First-principles data

tetragonal ordered Mg$_{0.5}$Hg$_{0.5}$Te in I-42d
functional: r2SCAN+rVV10
bulk modulus: 40 GPa

tetragonal AlPtSc$_{2}$ in P4/mmm
functional: DFT (r2SCAN)
bulk modulus: 109 GPa

tetragonal Cu$_{5}$HfSc$_{4}$ in P4/mmm
functional: DFT (r2SCAN)
bulk modulus: 102 GPa

rhombohedral Zn$_{2}$PdBa in R3m
functional: DFT (r2SCAN)
bulk modulus: 51 GPa

orthorhombic ZrSeS in Pmn2$_{1}$
functional: r2SCAN+rVV10
bulk modulus: 34 GPa

tetragonal Al$_{2}$Ca$_{5}$Sb in I4/mcm
functional: DFT (r2SCAN)
bulk modulus: 33 GPa

monoclinic GaP$_{3}$O$_{9}$ in P2$_{1}$/c
functional: DFT (r2SCAN)
bulk modulus: 57 GPa

rhombohedral Al$_{2}$ZnAu$_{4}$Cu in R-3m
functional: DFT (r2SCAN)
bulk modulus: 146 GPa